## CsPaH$_{2}$Br$_{8}$ (P$\bar{1}$)
r2SCAN+rVV10 results
electric field gradient V$_{zz}$ at H: 1.74 ×10²¹ V/m²
asymmetry parameter of the electric field gradient at H: 0.01
H quadrupolar coupling constant C$_{Q}$ (absolute value): 0.120 MHz
frequency of the uppermost H NQR line: 0.090 MHz

## C6H5BrN2 (P21/c)
r2SCAN+rVV10 results
nearest-neighbour H–N distance: 1.05 Å
nearest-neighbour C–H distance: 1.08 Å
nearest-neighbour C–N distance: 1.16 Å
nearest-neighbour C–C distance: 1.38 Å
nearest-neighbour H–Br distance: 2.14 Å

## CaBi$_{5}$ intermetallic (Cmmm)
r2SCAN+rVV10 results
reflectance at 450 nm: 73 %
reflectance at 550 nm: 75 %
reflectance at 633 nm: 73 %
reflectance at 650 nm: 72 %

## LaPd4In2Al (R-3m)
r2SCAN results
5s-projected electron count per In site in the occupied bands: 1.1
E$_{F}$-referenced center of mass of the occupied In 5s partial DOS: -6.16 eV
5p-projected electron count per In site in the occupied bands: 2.1
E$_{F}$-referenced center of mass of the occupied In 5p partial DOS: -2.96 eV
3p-projected electron count per Al site in the occupied bands: 2.0
E$_{F}$-referenced center of mass of the occupied Al 3p partial DOS: -4.18 eV

## Ti$_{4}$Pd$_{3}$Au$_{2}$ intermetallic (C2/m)
r2SCAN results
average Bader charge of Ti: 1.33 e
average Bader charge of Pd: -0.90 e
average Bader charge of Au: -1.30 e

## ScZrInGa intermetallic (P4mm)
r2SCAN results
interband ε$_{2}$ averaged over 800–2500 nm: 27

## vanadium tin antimonide VSnSb (Fddd)
r2SCAN results
average Bader charge of V: 0.72 e
average Bader charge of Sn: -0.24 e
average Bader charge of Sb: -0.48 e

## Cu$_{3}$O$_{3}$F (P$\bar{1}$)
r2SCAN results
energy separation to the next valence band of the same spin: 0.04 eV

## VPd6Al (P4/mmm)
r2SCAN results
electric field gradient V$_{zz}$ at V: -1.73 ×10²¹ V/m²
asymmetry parameter of the electric field gradient at V: 0.00
V quadrupolar coupling constant C$_{Q}$ (absolute value): 2.17 MHz
frequency of the uppermost V NQR line: 0.465 MHz
electric field gradient V$_{zz}$ at Al: 0.08 ×10²¹ V/m²
asymmetry parameter of the electric field gradient at Al: 0.00

## Ba2Ni2ClF7 (P21/m)
r2SCAN+U results
G: 31.8 GPa
modulus of elasticity: 82.6 GPa
Poisson's ratio: 0.30
mass per unit volume: 5.00 g/cc
bulk modulus −V(∂P/∂V): 66.6 GPa
universal anisotropy index A^U: 0.41

## La$_{3}$Mg$_{3}$IrAu$_{2}$ intermetallic (P$\bar{6}$2m)
r2SCAN results
volume-normalized absorption cross section of a small nanosphere in water (400–700 nm): 23 μm²/μm³
volume-normalized absorption cross section of a small nanosphere in water (700–1350 nm): 6.3 μm²/μm³

## yttrium molybdenum oxide Y$_{5}$Mo$_{2}$O$_{12}$ (C2/m)
r2SCAN+U results
single-crystal elastic constant C44: 60.1 GPa
single-crystal elastic constant C55: 84.0 GPa
single-crystal elastic constant C66: 62.6 GPa
single-crystal elastic constant C15: -2.6 GPa
single-crystal elastic constant C25: 4.8 GPa
single-crystal elastic constant C35: -4.0 GPa